DFT results

[r²SCAN] TiIrCoSi (titanium iridium cobalt silicide) (space group #216), (110) face, 10.4 Å film (remark: not the ground state): total magnetic moment per atom = 0.32 μB/atom
[HSE] MnAl2Ge (manganese aluminum germanide) (space group #63), (001) face, 15.7 Å film: total magnetic moment per atom = 0.52 μB/atom
[GGA-PBEsol] Cr2Co2C (space group C2/m) (remark: doubtful): total magnetic moment per atom = 0.49 μB/atom
[MS0] Cr2As (chromium arsenide) (space group #129), (100) face, 5.2 Å film (remark: doubtful): total magnetic moment per atom = 1.48 μB/atom
[GGA-PBEsol] Mn2SnF6 (space group P-31m), (11-20) surface, 8.3 Å film: total magnetic moment per atom = 1.11 μB/atom
[HSEsol] Fe8Co2Si (space group C2/m): total magnetic moment per atom = 2.41 μB/atom
[r²SCAN] KMoPO5Cl (100) (space group #129), 6.4 Å film: total magnetic moment per atom = 0.11 μB/atom
[r²SCAN] Pd2AgCu3, (101) film, about 8 Å thick ({310} on the underlying cubic axes), with Ni for the outermost Cu: total magnetic moment per atom = 0.13 μB/atom
[GGA-PBEsol] intermetallic TaCo5Al4 (101) (space group #123), 8.2 Å film: total magnetic moment per atom = 0.16 μB/atom
[HSE] intermetallic RhCo3 (0001) (space group #194), 8.1 Å film (remark: doubtful: the cells may be in different spin or electronic states, so their differences needn't come from the stated change): total magnetic moment per atom = 1.73 μB/atom
[HSE] intermetallic FeCo6Pd (11-20) (space group #156), 5.0 Å film (remark: doubtful: the run may have ended in a false, metastable or unconverged electronic or spin state): total magnetic moment per atom = 1.91 μB/atom
[HSE] NiCu (space group Pnma): total magnetic moment per atom = 0.46 μB/atom
[PBEsol+U] intermetallic GdPdBi (110) (space group #216), 11.8 Å film: total magnetic moment per atom = 2.34 μB/atom
[r²SCAN] Ca2RuCuO6 (calcium ruthenium copper oxide) (space group #146) (remark: doubtful): total magnetic moment per atom = 0.10 μB/atom
[HSE] Co2V2O7 (cobalt vanadium oxide) (space group #12), (010) face, 4.2 Å film: total magnetic moment per atom = 0.55 μB/atom
[HISS] intermetallic Pd5Au7, film, in (100) orientation,, about 13 Å thick ({10-12} on the underlying hexagonal axes), with Ni for the outermost Au: total magnetic moment per atom = 0.10 μB/atom